DFT results

Task: estimate the HSE06 ΔSCF on r2SCAN+rVV10 geometries result for a Br atom (in Br2HHfO; bonded to Hf) of the adsorbed product of the step O-HfBr3* + H2O → O-HfBr2(OH)* + HBr (earlier: HfBr4 binds at O-H and loses Br as HBr) on hydroxylated (-111) surface of monoclinic HfO2 with 2.3 terminal and 2.3 bridging OH groups per nm² (surface coverage 0.76 nm⁻²) (remark: its lab check passed, but had no case like this; the product may have lower forms).
Answer: binding energy Eb of the bromine 3d5/2 level with respect to the vacuum level of the surface without adsorbates (calibrated to one measured line) 74.10 eV